Calculated properties

Sc2Co2Si (Immm), (100) surface, 3.8 Å film by TM => density of states within about 0.2 eV of the Fermi level 0.847 states/eV per atom
MnSbTe (P3m1, trigonal), two-dimensional crystal, 1 layer by HSE => work function 4.90 eV
InGa2AlAs4 (Pm, monoclinic) by r²SCAN => lattice constant a 7.078 Å, lattice constant b 4.085 Å, lattice constant c 7.086 Å
Ga7P2As5 (I-4m2), Sb substituting for As (site 3 of 3), 1 in 10 by r²SCAN => lattice constant a 3.988 Å, lattice constant c 39.45 Å, mean distance from the doped site to its 4 nearest neighbours 2.578 Å, change in volume per atom 1.807 %
NaF3 (R-3m, rhombohedral) by GGA-PBEsol => mean electron effective mass 1.95 m_e
Ti2VSe6 (C2/m) by r²SCAN+D3(BJ)-ATM => density of states within about 0.4 eV of the Fermi level 0.357 states/eV per atom, spin polarisation near the Fermi level 56.05 %, largest spin moment on one atom 1.411 μB
ferroelectric LiNbO3 (R3c, rhombohedral) by PBE0-1/3 => calculated widest gap near the Fermi level 6.707 eV, calculated gap between filled and empty levels 6.707 eV; vs experiment: band gap 4.2 eV (trigonal, single crystal)
PdAuBi6 (R-3, rhombohedral) by HSE => density of states within about 0.4 eV of the Fermi level 0.430 states/eV per atom